Calculated properties

HSE06-D3(BJ)//r2SCAN+rVV10 with a CCSD(T) cluster correction predicts that the etch step (*Si)SiF3 + HF(g) → *SiH + SiF4(g) (HF breaking the last Si-Si back bond; once the site has reacted with 2 HF) on H-terminated Si(110) (one H per surface Si atom) (supercell cross-section 1.25 nm²) (remark: r2SCAN+rVV10 missed its lab check on barriers) has a barrier height ΔE‡ above the adsorbed pre-reaction complex of 1.91 eV and a transition state energy E<sub>TS</sub> referenced to the free reactants of 1.74 eV. r2SCAN+rVV10 predicts that a free-standing (101) film of 5 cation layers cut from tetragonal (P42/nmc) ZrO2 (indexed on a 3.6 × 3.6 × 5.2 Å cell, with 1 H2O taken up on each face per 45 Å² cell) (remark: not checked against measurements) has an average cation Bader charge in cation layer 1 from the surface (averaged over both surfaces) of 2.67 e, an average cation Bader charge in cation layer 2 from the surface (averaged over both surfaces) of 2.69 e and an average cation Bader charge in cation layer 3 from the surface (averaged over both surfaces) of 2.69 e. PBE0-D3(BJ) predicts that the gas-phase reaction TeMe2 + NH3 → TeMe(NH2) + CH4 has a magnitude of the imaginary vibrational frequency at the first-order saddle point of 1787 1/cm, a breaking N-H bond length in the transition state of 1.265 Å, a breaking Te-C bond length in the transition state of 2.768 Å, a forming C-H bond length in the transition state of 1.409 Å and a forming Te-N bond length in the transition state of 2.261 Å. B2GP-PLYP-D3(BJ)//ωB97X-D3(BJ) gives the gas-phase dissociative electron attachment e⁻ + GaCl2I → GaClI + Cl⁻ (remark: not checked against measurements) an E<sub>th</sub> (thermochemical, 0 K) of 0.50 eV.